Computed values

PBEsol molecular dynamics predicts that one impact of a neutral 75 eV Ar atom on initially bare Si(100), with buckled dimers (p(2×2)), after adding 13.5 F per nm² (incident along the normal, aimed at a point 0.1 Å from the highest Si atom, on a line that passes 1.30 Å from F 0.8 Å above the top and 1.50 Å from F 0.6 Å above the top, slab at 0 K) (remark: not checked against measurements; one trajectory, not a mean) has a count of broken slab bonds among the remaining atoms after relaxation of 5 and a N_new, new bonds in the slab between remaining atoms after relaxing of 8.
r2SCAN molecular dynamics predicts that one impact of a neutral 25 eV Xe atom on free monolayer of h-BN (incident along the normal, on a line that passes 0.71 Å from B at the top and 0.73 Å from N at the top, slab at 0 K) (remark: not checked against measurements; one trajectory, not a mean) has a final number of broken substrate bonds of 0.00.
r2SCAN molecular dynamics gives one impact of a neutral 25 eV H atom on clean amorphous InGaZnO4 surface (along the surface normal, aiming point 0.1 Å from the uppermost In atom, trajectory missing O at the top by 1.69 Å and In 1.2 Å below the top by 0.10 Å, 0 K slab) (remark: not checked against measurements; the pseudopotentials make the closest collision's repulsion too high; one trajectory, not a mean; a learned potential made the glass) a final number of broken substrate bonds of 0.00.
RPBE molecular dynamics predicts that one impact of a neutral 25 eV O atom on clean W(110) surface (normal incidence, impact line 0.87 Å from a top W atom and 0.84 Å from another W atom 2.1 Å below the top, slab at 0 K) (remark: not checked against measurements; one trajectory, not a mean) has a final number of broken substrate bonds of 0.00.
r2SCAN molecular dynamics predicts that one impact of a neutral 25 eV Xe atom on free-standing single-layer graphene (incident along the normal, aimed at a point 0.1 Å from the highest C atom, on a line that passes 0.10 Å from C at the top and 1.36 Å from C at the top, slab at 0 K) (remark: not checked against measurements; one trajectory, not a mean) has a final number of broken substrate bonds of 0.00.